DFT results

Cs₅CuO₂Te (space group P4/mmm) was studied in r2SCAN+D3(BJ)-ATM, where its energy of formation equals -1.22 eV/atom.
Within SevenNet-l3i5 (machine-learned potential), Ir₅Cu (space group P4/mmm) is found to have an energy of formation of 0.03 eV/atom.
SrTeO₄ (space group P2/c) was studied in LDA (remark: doubtful: it includes the strain energy of another functional's geometry), where its energy of formation equals -2.11 eV/atom.
Sr₄Sb₂O (space group I4mm) was studied in PBEsol, where its energy of formation equals -1.62 eV/atom.
Within TM, Co₂Fe₇ (space group P3̄1m) is found to have an energy of formation of 0.24 eV/atom.
NiGaP (space group F4̄3m) was studied in r2SCAN, where its energy of formation equals -0.32 eV/atom.
MnPdNi₂ (space group P4/mmm) was studied in RPA@PBEsol (remark: doubtful: it includes the strain energy of another functional's geometry), where its energy of formation equals -0.19 eV/atom.
TiRh₄Al₃ (space group I4/mmm) was studied in r2SCAN+SOC, where its energy of formation equals -1.11 eV/atom.
Within vdW-DF3-opt1, CsMg₄Bi₃ (space group P4/mmm) is found to have an energy of formation of -0.43 eV/atom.
Within HSE06, Ni4AuCuSn2 (space group Amm2) is found to have an energy of formation of -0.12 eV/atom.
Within r2SCAN+D3(BJ), Cs3YNb2O8 (space group P-3m1) is found to have an energy of formation of -2.86 eV/atom.
Within LDA, CdPbTeO6 (space group P312) is found to have an energy of formation of -1.30 eV/atom.